compound, space group, case, theory, remark, result, experiment
Sn6As3I2Cl, C2/m, "neutral I-on-As antisite (site 2 of 2), 36-atom cell, from the pure elements", DFT-PBEsol, doubtful: it includes the strain energy of another functional's geometry, formation enthalpy -0.10 eV, -
ordered Ge0.7Sn0.1Si0.2, "Imm2, orthorhombic", -, DFT-PBEsol, -, formation energy 0.04 eV atom⁻¹, -
ordered Sc0.6In0.4N, "C2/m, monoclinic", -, HSEsol, -, calculated min. direct gap 2.587 eV, -
RuOCl2, -, "Fe-for-Ru substitution in a sheet, in-plane strain ε_xx = ε_yy = -1%, 11.1% Fe", LDA+U, doubtful, electronic density of states near the Fermi level (within about 0.4 eV) 0.283 states/eV per atom; DOS spin polarization near E_F 4.84 %, -
Si5C3, P-43m, -, PET-OMAD-S (machine-learned potential), -, modulus of rigidity (Hill average) 106.8 GPa; Hill-averaged Young's modulus 261.8 GPa; elastic stiffness coefficient c11 259.8 GPa; elastic stiffness coefficient c12 109.2 GPa; elastic stiffness coefficient c44 134.9 GPa; ν (Hill average) 0.226, -
La2Al2I, "P63/mmc, hexagonal", "(11-20) slab, 6.5 Å thick", DFT-PBEsol, -, mean nearest-neighbour distance 2.954 Å; separation of the film's two opposite outermost atomic planes 4.629 Å; smallest interatomic separation 2.557 Å, -
AlBNSb, P3m1, "(11-20) surface, 6.8 Å film", r²SCAN+rVV10, doubtful: it includes the strain energy of another functional's geometry, surface energy σ 0.42 J m⁻², -
TiGaAl, "I41md, tetragonal", "neutral Ti antisite on the Al site (next to 2 Al, 6 Ga and 4 Ti), 24-atom supercell", DFT-PBEsol, -, electronic density of states near the Fermi level (within about 0.4 eV) 0.520 states/eV per atom, -
bulk Janus 3R-MoSSe, -, "Cl-for-Se substitution, 14.3% Cl substitution", DFT (LDA), -, calculated HOMO-LUMO energy gap ΔE_HL 0.000 eV, -
monoclinic Y2O3, "C2/m, monoclinic", "(100) slab, 18.2 Å thick", DFT-PBEsol, -, surface energy σ 1.22 J m⁻², "Y2O3 (monoclinic, C2/m): mean surface energy 2.78 J/m² (surface enthalpy)"
Ge3C, "P3m1, trigonal", "(11-20) slab, 9.0 Å thick", revPBE+D3(BJ), -, electronic density of states near the Fermi level (within about 0.2 eV) 0.232 states/eV per atom, -
ZrSi2-type HfGe2, -, "(001) slab, 3.8 Å thick", DFT-PBEsol, doubtful, electronic density of states near the Fermi level (within about 0.2 eV) 0.776 states/eV per atom, -
HfTaNb2N4, "P3m1, trigonal", -, DFT-r2SCAN, doubtful: it includes the strain energy of another functional's geometry, formation energy -1.41 eV atom⁻¹, -
GaVC2, "P63mc, hexagonal", "(11-20) slab, 6.6 Å thick", PW91, -, ionization energy 4.61 eV, -
ordered Mg0.25Cd0.75, -, "(0001) film, ~10 Å thick, outermost Mg replaced by Sc", DFT-PBE, -, calculated band gap 0.00 eV, -
MnNiTi2O6, "R3, rhombohedral", -, DFT-PBEsol, not the ground state, V/N 10.2 Å3/atom, -
Ga2AlAs2Sb, "Pmn21, orthorhombic", "(100) slab, 6.2 Å thick", SevenNet-l3i5 (machine-learned potential), -, surface energy σ 0.54 J m⁻², -
ZnTe, "I-4m2, tetragonal", "neutral H in an interstitial position, biaxially strained by +1.6% in the (001) plane, cell of 32 atoms", PBEsol+D3, -, total magnetic moment per cell 1 μB; highest spin moment of any atom 0.414 μB, -
NiAl, "R-3m, rhombohedral", "(11-20) slab, 6.8 Å thick", DFT (LDA), doubtful: it includes the strain energy of another functional's geometry, surface energy σ 2.09 J m⁻², -
alpha-quartz GeO2, P3221, "(0001) surface, 9.5 Å film", DFT-r2SCAN, doubtful: it includes the strain energy of another functional's geometry, surface energy σ 0.84 J m⁻², -
SrIn2As2, "P63/mmc, hexagonal", "Pb-for-As substitution, 1 in every 12 substituted", DFT-r2SCAN, "doubtful: the moment doesn't fit the electron count, so bands are partly filled on this k-mesh", total magnetic moment per cell 0.557 μB; highest spin moment of any atom 0.086 μB, -
LaTh3Zn2, Fmm2, "(110) surface, 4.8 Å film", DFT-PBEsol, -, work function φ 3.26 eV, -
MnS, "R-3m, rhombohedral", "neutral missing S atom, 28-atom supercell", RPBE, -, total magnetic moment per cell 0.000 μB; highest spin moment of any atom 4.282 μB, -
SiC3, "P-4m2, tetragonal", -, DFT-r2SCAN, -, largest normal-mode wavenumber at the simulation cell's Brillouin-zone center 1066 1/cm, -